DFT results

Formula; Symmetry; Case; experiment; Functional; Remark; Result
moly disilicide (MoSi2); Pnma; rhenium-for-molybdenum substitution, 25% Re; -; PBEsol+DMFT; -; "largest lasting moment of a d shell in the paramagnet 0.000 μB; largest instantaneous moment of a d shell 1.683 μB"
Rh3Sn4; R-3m; (10-11) surface, 10.5 Å film; -; vdW-DF-C09; doubtful: it includes the strain energy of another functional's geometry; surface energy 1.28 J/m²
HfPtGe; Pnma; neutral antisite germanium on the platinum sublattice, 24-atom cell, from the pure elements; -; PBEsol; -; defect formation energy 2.75 eV
TiNb2Ge6; C222; (001) surface, 13.5 Å film; -; r2SCAN; -; work function 4.20 eV
MnNi3Se4; P-43m; arsenic-for-selenium substitution, 1 in 16; -; PBEsol; doubtful: the average over energy may be far from the value at the Fermi level itself, and can even change the other way; density of states within about 0.4 eV of the Fermi level 0.668 states/eV per atom
Ag4CuIn; Cm; neutral indium vacancy (13-fold site), 36-atom cell, from the pure elements; -; r2SCAN+D3(BJ); -; defect formation energy 1.11 eV
La4InCl5; C2/m; neutral lanthanum vacancy (next to 5 Cl and 1 In), 30-atom cell; -; r2SCAN; -; "mean outward shift of the defect site's first shell of neighbours 0.215 Å; largest shift of a host atom 0.902 Å"
SrPtIn; P-62m; (10-10) surface, 6.6 Å film; -; LDA; doubtful; density of states within about 0.2 eV of the Fermi level 0.434 states/eV per atom
SrCaZn2Si2; P-3m1; -; -; r2SCAN; -; "lattice constant a 4.237 Å; lattice constant c 8.642 Å; density 3.889 g/cm³; mean distance to the nearest neighbour 2.715 Å; shortest distance between two atoms 2.446 Å"
Ca2Mg3La; P4/mmm; -; -; r2SCAN+D3(BJ); -; density of states within about 0.4 eV of the Fermi level 0.879 states/eV per atom
IrCo2Ni; P4/mmm; -; -; r2SCAN; -; energy of formation -0.02 eV per atom
NbVO5; P4/nmm; -; -; SevenNet-l3i5+D3(BJ) (machine-learned potential); -; "shear modulus (Hill average) 40.44 GPa; Young's modulus (Hill average) 105.4 GPa; elastic constant C11 195.0 GPa; elastic constant C12 61.21 GPa; elastic constant C13 53.39 GPa; elastic constant C33 109.2 GPa"
PbSe2; I4/mcm; V substituting for Pb, 25% V; -; LDA; doubtful; "net spin moment of the cell 0.000 μB; largest spin moment on one atom 0.000 μB"
V3GaC; Cmcm; (110) surface, 8.5 Å film; -; r2SCAN+SOC; -; density of states within about 0.2 eV of the Fermi level 0.730 states/eV per atom
HgAsP; P3m1; lead-for-phosphorus substitution, 1 in 9; -; r2SCAN+D3(BJ); -; "lattice constant a 3.489 Å; lattice constant c 7.044 Å; mean distance from the doped site to its 3 nearest neighbours 2.832 Å; change in volume per atom -0.928 %"
Ag4SnBi; F-43m; neutral interstitial hydrogen atom, 24-atom cell, from the pure elements; -; LDA; doubtful: it includes the strain energy of another functional's geometry; defect formation energy 0.04 eV
Mg6AuZn; I4/mmm; (100) surface, 6.8 Å film; -; PBEsol; -; surface energy 0.83 J/m²
Zn5In2Te6Se2; Cm; -; -; PBEsol; -; energy of formation -0.40 eV per atom
2H-YCuO2; P63/mmc; Ce substituting for Y, 1 in 8; undoped YCuO2 (phase not stated): optical gap = 3.5 eV; HSE12; doubtful; calculated widest gap near the Fermi level 2.928 eV
silicon(IV) oxide (SiO2); Ibam; iridium-for-silicon substitution (site 1 of 2), 8.33% Ir; undoped SiO2 (quartz, P3121): band gap = 9.0 eV (approximate); LAK; -; "calculated widest gap near the Fermi level 1.399 eV; calculated gap between filled and empty levels 1.399 eV"
VMo6; R-3m; (10-11) surface, 11.2 Å film; -; HSE06; -; work function 3.93 eV
HfFe6Sn6; P6/mmm; (10-11) surface, 12.2 Å film; -; mBEEF; "not the ground state; doubtful: it includes the strain energy of another functional's geometry"; surface energy 1.05 J/m²
MgY3Pd2CuAl2; Amm2; neutral yttrium vacancy (site 2 of 2), 36-atom cell, from the pure elements; -; r2SCAN+SOC; doubtful: it includes the strain energy of another functional's geometry; defect formation energy 3.21 eV
Co9B2Ge4; I-42m; neutral cobalt self-interstitial, 30-atom cell, from the pure elements; -; MACE-MPA-0 (machine-learned potential); -; defect formation energy 0.60 eV